r2SCAN with independent particles and r2SCANh's gap, at 1550 nm predicts that monoclinic BaSrZr2SeS5 (space group P21/m) (gap: own, wavelength: 1550, thickness: 500) has a refractive index at 1550 nm (for photon energies below the direct gap) of 2.66 and a birefringence at 1550 nm (if below the direct band gap) of 0.197.

r2SCAN with independent particles and r2SCANh's gap, at 1550 nm gives monoclinic InGa2N3 (indium gallium nitride) (space group Cc) (gap: own, wavelength: 1550, thickness: 500) a refractive index at 1550 nm (for photon energies below the direct gap) of 2.41 and a birefringence at 1550 nm (if below the direct band gap) of 0.017.

r2SCAN with independent particles and r2SCANh's gap, at 1550 nm predicts that trigonal LaScNb6O12 (lanthanum scandium niobium oxide) (space group P-31m) (gap: own, wavelength: 1550, thickness: 500) has a refractive index at 1550 nm (for photon energies below the direct gap) of 2.90 and a birefringence at 1550 nm (if below the direct band gap) of 0.858.